compound, case, method, remark, "closest F···H contact, F of the molecule to H of the surface [Å]", net Bader charge of the adsorbed molecule [e]
amorphous SiO2 with 4.1 OH per nm², "WF6 adsorbed, 1.45 nm² cell", r2SCAN+rVV10, one patch of a glass that a learned potential made; the slab has a lower form, 2.20, -0.02